Heusler ZrRu$_2$Sn | DFT (LDA) | volume 16 Å^3/atom
tetragonal Mo$_{10}$B$_4$AsP (I422), uniaxial strain ∥ [100]: -2% | DFT (r2SCAN) | computed band gap 0.0 eV
orthorhombic In$_7$AlSb$_8$ (Amm2), under uniaxial strain of -3% in the [010] direction, other dimensions fixed | r2SCAN0 | computed lowest direct bandgap 1.567 eV | strain-induced change in total energy 9.039 meV/atom | tension-positive uniaxial stress -2.933 GPa
hexagonal ScFeSb (P6$_3$mc), spin-unpolarized | DFT (r2SCAN) | computed band gap 0.0 eV
tetragonal CuTlSeS (P$\bar{4}$) | PET-MAD-S 1.6 (machine-learned potential) | minimum optical phonon frequency ω$_{min}$ at the Γ point (imaginary modes negative) 37.64 1/cm
CaMgHg2Al2 (P-3m1) | AM05 | electronic DOS in a window of about ±0.2 eV centered on the Fermi energy 0.348 states/eV per atom
hexagonal TmCuGe (P6$_3$mc), uniaxial strain ∥ [11$\bar{2}$0]: +2.4% | SevenNet-0 (machine-learned potential) | strain-induced change in total energy 3.005 meV/atom | tension-positive uniaxial stress 2.184 GPa
Sr2Pd2TeSeO12 (C2) | TASK | computed band gap 2.2 eV